(2×1) Si(100) with one chlorine atom chemisorbed on each atom of the surface dimers, etch step (*Si)2(*SiCl)SiCl + HCl(g) → (*Si)2SiCl2 + *SiHCl (HCl breaking the Si-Si dimer bond; doped with P; P in place of a subsurface Si, two bonds from the site), cell area 1.18 nm² | HSE06-D3(BJ)//r2SCAN+rVV10 (remark: r2SCAN+rVV10 missed its lab check on barriers; a state is metallic, and so sensitive to the k-mesh; for very heavy doping, and the dopant's effect is uncertain by about 0.1 eV; its electronic state is in doubt) | activation barrier relative to the adsorbed reactants: 1.91 eV | ΔETS vs. isolated reactants: 1.75 eV | reverse barrier height: 1.72 eV | largest energy rise from any state to a later one on the reaction profile (overall barrier): 1.91 eV
amorphous TiO2 with 4.1 OH per nm², reaction MoOF4 → MoOF3* + F*, 1.46 nm² cell | r2SCAN+rVV10 (remark: this method missed its lab check on barriers; a lower path may exist; one patch of a glass that a learned potential made) | activation energy from the adsorbed state: 0.75 eV | saddle-point energy relative to the isolated reactants: -0.75 eV